r²SCAN predicts that a Ga atom (bonded to 4 O; 2.60 Å from the defect) at interstitial H (charge +1; as a hydroxyl; nearest metals Zn at 2.6 Å, Ga at 2.6 Å, Zn at 2.7 Å, In at 2.8 Å and In at 3.2 Å) in amorphous InGaZnO4 (cooled at 3 K/ps) (remark: such values missed their lab check; a learned potential made the glass; includes a lasting rearrangement of the glass) has a quadrupole coupling C_Q of ⁷¹Ga of 13.3 MHz and a field-gradient asymmetry η of 0.46.